Simulation summary

Q: What does HSE give for BaThF6 (Fm-3m)?
A: The lowest optical phonon at the zone centre (negative if imaginary) is 33.87 cm⁻¹.

Q: What does GGA-PBEsol give for MgHgS2 (P3m1)?
A: The lowest optical phonon at the zone centre (negative if imaginary) is 23.37 cm⁻¹.

Task: estimate the MACE-MPA-0 (machine-learned potential) result for Ti2VSi2 (P4/mbm) (+0.5% uniaxial strain along [110]).
Answer: lowest optical phonon at the zone centre (negative if imaginary) 120.4 cm⁻¹

Q: What does HSE give for KS (P6_3/mmc)?
A: The lowest optical phonon at the zone centre (negative if imaginary) is 54.74 cm⁻¹.